First-principles data

| Formula | Space group | Functional | Result |
|---|---|---|---|
| SrCuScSeS₂ | Cmcm | DFT (r2SCAN) | number of 3d electrons per copper atom in filled states 9.7; occupied Cu 3d band centre relative to the VBM -2.26 eV; number of 3d electrons per scandium atom in filled states 1.7; number of 4p electrons per selenium atom in filled states 5.0; occupied Se 4p band centre relative to the VBM -3.30 eV; number of 3p electrons per sulfur atom in filled states 5.0 |
| Mg₃ZrFe₈ intermetallic | R3m | DFT (r2SCAN) | number of 4d electrons per zirconium atom in filled states 3.4; occupied Zr 4d band center relative to the Fermi level -2.11 eV; number of 3d electrons per iron atom in filled states 6.8; occupied Fe 3d band center relative to the Fermi level -2.36 eV |
| Ca₂CoGa₃ intermetallic | P6₃/mmc | DFT (r2SCAN) | number of 3d electrons per cobalt atom in filled states 7.9; occupied Co 3d band center relative to the Fermi level -1.65 eV; number of 4s electrons per gallium atom in filled states 1.3; occupied Ga 4s band center relative to the Fermi level -6.20 eV; number of 4p electrons per gallium atom in filled states 2.7; occupied Ga 4p band center relative to the Fermi level -2.62 eV |
| francium thallium fluoride (Fr₂TlF₅) | P4/mmm | DFT (r2SCAN) | number of 6s electrons per thallium atom in filled states 0.7; occupied Tl 6s band centre relative to the VBM -4.58 eV; number of 6p electrons per thallium atom in filled states 0.6; occupied Tl 6p band centre relative to the VBM -2.80 eV; number of 2p electrons per fluorine atom in filled states 5.7; occupied F 2p band centre relative to the VBM -1.28 eV |
| Ba2Bi2CuZnF14 | C2/c | r2SCAN+U | number of 5p electrons per barium atom in filled states 6.0; occupied Ba 5p band centre relative to the VBM -9.64 eV; number of 6s electrons per bismuth atom in filled states 1.9; occupied Bi 6s band centre relative to the VBM -6.92 eV; number of 6p electrons per bismuth atom in filled states 1.0; occupied Bi 6p band centre relative to the VBM -3.80 eV |
| tantalum cobalt phosphide (Ta₂Co₁₂P₇) | P6̄ | DFT (r2SCAN) | number of 5d electrons per tantalum atom in filled states 4.2; occupied Ta 5d band center relative to the Fermi level -3.39 eV; number of 3d electrons per cobalt atom in filled states 7.9; occupied Co 3d band center relative to the Fermi level -2.44 eV; number of 3p electrons per phosphorus atom in filled states 3.7; occupied P 3p band center relative to the Fermi level -5.96 eV |
| CoAu₃(NH₃)₆(CN)₆·2H₂O | P1̄ | r2SCAN+rVV10 | number of 3d electrons per cobalt atom in filled states 7.4; occupied Co 3d band centre relative to the VBM -1.48 eV; number of 5d electrons per gold atom in filled states 9.5; occupied Au 5d band centre relative to the VBM -2.91 eV; number of 2p electrons per carbon atom in filled states 2.6; occupied C 2p band centre relative to the VBM -4.03 eV |
| sodium niobium chloride (NaNb₃Cl₈) | R3̄m | DFT (r2SCAN) | number of 4d electrons per niobium atom in filled states 3.8; occupied Nb 4d band centre relative to the VBM -2.99 eV; number of 3p electrons per chlorine atom in filled states 5.4; occupied Cl 3p band centre relative to the VBM -5.21 eV |
| Nb₂RhIr₅ intermetallic | Pbam | DFT (r2SCAN) | number of 4d electrons per niobium atom in filled states 4.1; occupied Nb 4d band center relative to the Fermi level -3.72 eV; number of 4d electrons per rhodium atom in filled states 8.2; occupied Rh 4d band center relative to the Fermi level -3.24 eV; number of 5d electrons per iridium atom in filled states 7.8; occupied Ir 5d band center relative to the Fermi level -3.59 eV |
| zinc scandium gallium oxide (ZnScGaO₄) | R3m | DFT (r2SCAN) | number of 3d electrons per zinc atom in filled states 9.9; occupied Zn 3d band centre relative to the VBM -4.11 eV; number of 3d electrons per scandium atom in filled states 1.1; occupied Sc 3d band centre relative to the VBM -2.72 eV; number of 4s electrons per gallium atom in filled states 0.5; occupied Ga 4s band centre relative to the VBM -6.30 eV |
| KVOF₃ | Pnma | r2SCAN+U | number of 2p electrons per fluorine atom in filled states 5.6; occupied F 2p band centre relative to the VBM -4.51 eV |
| Rb2MoO3(SeO3) | Pnma | DFT (r2SCAN) | number of 2p electrons per oxygen atom in filled states 4.8; occupied O 2p band centre relative to the VBM -2.03 eV |
| lanthanum platinum silver antimonide (La₂Pt₄AgSb₃) | P4̄m2 | DFT (r2SCAN) | number of 5d electrons per lanthanum atom in filled states 2.1; occupied La 5d band center relative to the Fermi level -2.65 eV; number of 4f electrons per lanthanum atom in filled states 0.2; occupied La 4f band center relative to the Fermi level -1.97 eV; number of 5d electrons per platinum atom in filled states 9.1; occupied Pt 5d band center relative to the Fermi level -3.52 eV |
| SrCu₂In₃ intermetallic | P6/mmm | DFT (r2SCAN) | number of 3d electrons per copper atom in filled states 9.8; occupied Cu 3d band center relative to the Fermi level -3.15 eV; number of 5s electrons per indium atom in filled states 1.2; occupied In 5s band center relative to the Fermi level -5.92 eV; number of 5p electrons per indium atom in filled states 2.6; occupied In 5p band center relative to the Fermi level -2.95 eV |
| BaPd2In2 | C2/m | DFT (r2SCAN) | number of 5p electrons per barium atom in filled states 6.0; occupied Ba 5p band center relative to the Fermi level -13.74 eV; number of 4d electrons per palladium atom in filled states 9.4; occupied Pd 4d band center relative to the Fermi level -2.87 eV; number of 5s electrons per indium atom in filled states 1.3; occupied In 5s band center relative to the Fermi level -5.63 eV |
| Ti₄Pt₅Zn intermetallic | P4/mmm | DFT (r2SCAN) | number of 3d electrons per titanium atom in filled states 2.9; occupied Ti 3d band center relative to the Fermi level -2.23 eV; number of 5d electrons per platinum atom in filled states 9.0; occupied Pt 5d band center relative to the Fermi level -4.10 eV; number of 3d electrons per zinc atom in filled states 10; occupied Zn 3d band center relative to the Fermi level -7.56 eV |